DFT results

Formula	Symmetry	Theory	Unscreened Drude plasma energy [eV]	Smallest principal value of unscreened ħω_p [eV]	Lowest bulk plasmon energy [eV]	Plasmonic quality factor −ε_1/ε_2 at 633 nm	Total solar absorptance of an opaque surface [%]	Daylight transmittance of a 10 nm film [%]
CaMg3Au4	P4/mmm	r²SCAN	7.29	7.23	10.26	1.6	16	30